DFT results

Task: estimate the r2SCAN result for the (201) surface of CaCoB2 [Pnma].
Answer: surface energy 1.5 J m⁻²

Task: estimate the r2SCAN result for the (100) surface of Al2O3 [Pbcn].
Answer: ionization potential 6.3 eV

Task: estimate the r2SCAN result for Ca2SeS [P63/mmc].
Answer: atomic volume 25 Å³ per atom

Task: estimate the r2SCAN result for Bi2AlIrO6 [R-3] (no spin).
Answer: theoretical Eg (direct) 1.88 eV

Task: estimate the r2SCAN+DMFT at 600 K result for Ti3CsO6 [C2/m, No. 12] (double counting: following, kelvin: 600).
Answer: smaller of the magnetic-ion shares of the valence and conduction band edge states in DMFT, taken as 0 when no gap exists or a wide band sets it 29 %

Q: What does r2SCAN give for TcScN2 [Pnma, No. 62]?
A: The D_calc is 6.81 g/cm^3, the formation energy with respect to competing phases is 32 meV/atom, the atomisation energy per atom is 6.10 eV per atom and the density of states at the Fermi energy is 0.18 per eV per atom.

Q: What does PBEsol give for VTa3AsP3 [Pmm2, No. 25]?
A: The modulus of rigidity is 118 GPa and the tensile modulus is 297 GPa.

Q: What does r2SCAN give for Be3TaN3 [P63/mmc]?
A: The D_calc is 7.52 g/cm^3, the formation energy with respect to competing phases is 174 meV/atom and the atomisation energy per atom is 5.90 eV per atom.